DFT results

Crystal & Case & Method & Remark & Transition-state energy (relative to the separated reactants) [eV] & Activation barrier (from the adsorbed state) [eV] & Shift of the transition-state energy by the inhibitor (inhibited less uninhibited surface, each at its best site) [eV] \\
\hline
a-SiO$_{2}$ slab with 4.1 surface OH per nm² & reaction Ru(chd)(CO)3 → Ru(chd)(CO)2* + CO (Ru(chd)(CO)3 = tricarbonyl(1,3-cyclohexadiene)ruthenium) at a full inhibitor layer of (dimethylamino)trimethylsilane (bound by SiMe3(NMe2) + H* → SiC3H9* + C2H7N; 2.8 per nm²), less one molecule per cell,, 1.45 nm² cell & r²SCAN+rVV10 & not checked against measurements; one patch of a glass that a learned potential made; the slab has a lower form & 1.03 & 1.72 & 0.16 \\